Computed values

TiO₂ (I4/mmm) by r2SCAN → electronic permittivity behind the polarons 3.81
B1 SrO by r2SCAN → electronic permittivity behind the polarons 3.52, static permittivity behind the polarons 17.0, mean energy of the longitudinal polar phonons 58 meV